formula; space group; case; method; formation energy [eV/atom]
Na₄MgHgF₈; #71; -; r²SCAN+rVV10; -2.8
Sr₂CoMnO₆; #123; -; r²SCAN+U; -2.2
CaHg₂F₆; #139; -; r²SCAN+rVV10; -2.5
Ge₈H; #166; non-spin-polarized; r²SCAN; 0.2
LuCuGa₃; #107; -; BEEF-vdW; -0.3
Gd2Pt6Cu2B; Amm2; -; r²SCAN; -0.8
LaPdSb₂; #129; -; r²SCAN; -1.0
Rh₂Cu; #164; -; PBEsol; 0.0
ScGaS₃; #164; -; r²SCAN+D4; -1.5
YAsO₃; #14; -; r²SCAN+rVV10; -2.7
ZrCoGe; #62; -; r²SCAN; -0.7
Th₂Ge₂Sb; #139; -; r²SCAN+rVV10; -0.8
SrCu₅; #63; -; r²SCAN; 0.0
Tb2Rh3Si5; C2/c; -; r²SCAN; -1.0
CuGeCl₃; #146; -; r²SCAN+rVV10; -0.8
NiIn₂; #225; -; r²SCAN+rVV10; -0.2
Cs₂BeTiO₄; #216; -; r²SCAN; -2.7
Ba₂CdAs₂; #72; -; r²SCAN; -1.1
Ta₄Ni₂C; #227; -; r²SCAN; -0.5
Li₅HO₂; #44; -; r²SCAN; -1.6
SmCuAs₂; #129; -; r²SCAN; -1.0
tungsten aluminum boride MAB phase; -; -; r²SCAN+rVV10; -0.3
ThSiS; #139; -; r²SCAN+rVV10; -1.5
LiNb3O4; P-4m2; -; r²SCAN; -1.9